[r2SCAN meta-GGA] CuBe (space group Pm-3m, #221), [111] tensile deformation with full transverse and shear relaxation: ε_trans (⊥ load, ⊥ [1-10]) at ε_axial = +1% = -0.2 %, ε_trans (⊥ load, ⊥ [1-10]) at ε_axial = +2.5% = -0.4 %, ε_trans (⊥ load, ⊥ [1-10]) at ε_axial = +5% = -0.8 %, ε_trans (⊥ load, ⊥ [1-10]) at ε_axial = +7.5% = -1.2 %, ε_trans (⊥ load, ⊥ [1-10]) at ε_axial = +10% = -1.7 %
[r2SCAN meta-GGA] NiGe (nickel germanide) (space group Pnma, #62), MnP-type, b < a < c, uniaxial tension along [001], all other stress components relaxed: lateral strain ε_lat parallel to [100] at 1% axial extension = -0.2 %, lateral strain ε_lat parallel to [100] at 2.5% axial extension = -0.5 %, lateral strain ε_lat parallel to [100] at 5% axial extension = -0.8 %, lateral strain ε_lat parallel to [100] at 6.2% axial extension = -1.4 %, lateral strain ε_lat parallel to [100] at 6.9% axial extension = -1.8 %, lateral strain ε_lat parallel to [100] at 7.5% axial extension = -2.2 %
[r2SCAN meta-GGA] CoAl (cobalt aluminide) (space group Pm-3m, #221), [110] tensile deformation with full transverse and shear relaxation (remark: run without spin, though a magnetic state lies lower at the highest stress; past the first instability in r2SCAN): ε_trans (⊥ load, ⊥ [001]) at ε_axial = +12.5% = -0.9 %, ε_trans (⊥ load, ⊥ [001]) at ε_axial = +15% = -1.1 %, ε_trans (⊥ load, ⊥ [001]) at ε_axial = +17.5% = -1.2 %, ε_trans (⊥ load, ⊥ [001]) at ε_axial = +20% = -1.4 %, ε_trans (⊥ load, ⊥ [001]) at ε_axial = +22.5% = -1.5 %, ε_trans (⊥ load, ⊥ [001]) at ε_axial = +25% = -1.7 %
[r2SCAN meta-GGA] Nb (space group Im-3m), in tension along [111], other stresses relaxed: ε_trans (⊥ load, ⊥ [1-10]) at ε_axial = +1% = -0.5 %, ε_trans (⊥ load, ⊥ [1-10]) at ε_axial = +2.5% = -1.1 %, ε_trans (⊥ load, ⊥ [1-10]) at ε_axial = +3.8% = -1.7 %, ε_trans (⊥ load, ⊥ [1-10]) at ε_axial = +4.4% = -1.9 %, ε_trans (⊥ load, ⊥ [1-10]) at ε_axial = +5% = -2.2 %, ε_trans (⊥ load, ⊥ [1-10]) at ε_axial = +7.5% = -3.2 %
[DFT (PBEsol)] CoFe (equiatomic iron-cobalt) (space group Pm-3m, #221), [110] tensile deformation with full transverse and shear relaxation: ε_trans (⊥ load, ⊥ [001]) at ε_axial = +1% = 0.1 %, ε_trans (⊥ load, ⊥ [001]) at ε_axial = +2.5% = 0.1 %, ε_trans (⊥ load, ⊥ [001]) at ε_axial = +5% = 0.3 %, ε_trans (⊥ load, ⊥ [001]) at ε_axial = +7.5% = 0.3 %, ε_trans (⊥ load, ⊥ [001]) at ε_axial = +10% = 0.3 %, ε_trans (⊥ load, ⊥ [001]) at ε_axial = +12.5% = 0.3 %
[r2SCAN meta-GGA] TaSi2 (tantalum disilicide) (space group P6_222, #180), C40 phase, under uniaxial tensile stress along [2-1-10]: lateral strain ε_lat parallel to [0001] at 1% axial extension = -0.2 %, lateral strain ε_lat parallel to [0001] at 2.5% axial extension = -0.4 %, lateral strain ε_lat parallel to [0001] at 5% axial extension = -0.8 %, lateral strain ε_lat parallel to [0001] at 7.5% axial extension = -1.1 %, lateral strain ε_lat parallel to [0001] at 10% axial extension = -1.5 %, lateral strain ε_lat parallel to [0001] at 12.5% axial extension = -1.9 %
[r2SCAN meta-GGA] Mo5Si3 (space group I4/mcm), W5Si3-type structure, in tension along [001], other stresses relaxed: lateral strain ε_lat parallel to [100] at 1% axial extension = -0.2 %, lateral strain ε_lat parallel to [100] at 2.5% axial extension = -0.6 %, lateral strain ε_lat parallel to [100] at 5% axial extension = -1.1 %, lateral strain ε_lat parallel to [100] at 7.5% axial extension = -1.6 %
[r2SCAN meta-GGA] W (space group Im-3m), ordered alloy with Nb on 1 of 16 W sites, neutral W15Nb cell of symmetry Pm-3m, in tension along [100], other stresses relaxed: ε_trans (⊥ load, ⊥ [010]) at ε_axial = +1% = -0.3 %, ε_trans (⊥ load, ⊥ [010]) at ε_axial = +2.5% = -0.6 %, ε_trans (⊥ load, ⊥ [010]) at ε_axial = +5% = -1.3 %, ε_trans (⊥ load, ⊥ [010]) at ε_axial = +7.5% = -2.0 %, ε_trans (⊥ load, ⊥ [010]) at ε_axial = +10% = -2.7 %, ε_trans (⊥ load, ⊥ [010]) at ε_axial = +12.5% = -3.5 %
[r2SCAN meta-GGA] Ge (germanium) (space group P6_3/mmc, #194), hexagonal-diamond structure, in tension along [10-10], other stresses relaxed: lateral strain ε_lat parallel to [-12-10] at 15% axial extension = -2.4 %, lateral strain ε_lat parallel to [-12-10] at 17.5% axial extension = -2.9 %, lateral strain ε_lat parallel to [-12-10] at 20% axial extension = -3.6 %, lateral strain ε_lat parallel to [-12-10] at 22.5% axial extension = -4.4 %, lateral strain ε_lat parallel to [-12-10] at 25% axial extension = -5.4 %
[r2SCAN meta-GGA] InP (space group F-43m), ordered alloy with Mg on 1 of 8 In sites, neutral In7MgP8 cell of symmetry F-43m, in tension along [111], other stresses relaxed: ε_trans (⊥ load, ⊥ [1-10]) at ε_axial = +1% = -0.3 %, ε_trans (⊥ load, ⊥ [1-10]) at ε_axial = +2.5% = -0.7 %, ε_trans (⊥ load, ⊥ [1-10]) at ε_axial = +5% = -1.3 %, ε_trans (⊥ load, ⊥ [1-10]) at ε_axial = +7.5% = -1.9 %, ε_trans (⊥ load, ⊥ [1-10]) at ε_axial = +10% = -2.3 %, ε_trans (⊥ load, ⊥ [1-10]) at ε_axial = +12.5% = -2.5 %
[r2SCAN meta-GGA] VAl3 (space group I4/mmm), D022 structure, in tension along [110], other stresses relaxed: lateral strain ε_lat parallel to [001] at 15% axial extension = -2.9 %, lateral strain ε_lat parallel to [001] at 17.5% axial extension = -3.6 %, lateral strain ε_lat parallel to [001] at 20% axial extension = -4.5 %, lateral strain ε_lat parallel to [001] at 22.5% axial extension = -5.7 %
[r2SCAN meta-GGA] Ru (space group P63/mmc), ordered alloy with In on 1 of 16 Ru sites, neutral Ru15In cell of symmetry P-6m2, in tension along [0001], other stresses relaxed (remark: run without spin, though a magnetic state lies lower at the highest stress): lateral strain ε_lat parallel to [2-1-10] at 1% axial extension = -0.3 %, lateral strain ε_lat parallel to [2-1-10] at 2.5% axial extension = -0.6 %, lateral strain ε_lat parallel to [2-1-10] at 5% axial extension = -1.1 %, lateral strain ε_lat parallel to [2-1-10] at 7.5% axial extension = -1.5 %, lateral strain ε_lat parallel to [2-1-10] at 10% axial extension = -2.0 %, lateral strain ε_lat parallel to [2-1-10] at 12.5% axial extension = -2.4 %